- Cu3SbS2Te2 (Cmm2): r2SCAN ΔEf -0.03 eV per atom
- TaWV2C4 (P3m1): r2SCAN+SOC ΔEf -0.20 eV per atom
- Ca2Au3Ga (Pmm2): r2SCAN ΔEf -0.75 eV per atom
- BeAg2SiTe4 (I-42m): LDA (remark: doubtful: it includes the strain energy of another functional's geometry) ΔEf -0.03 eV per atom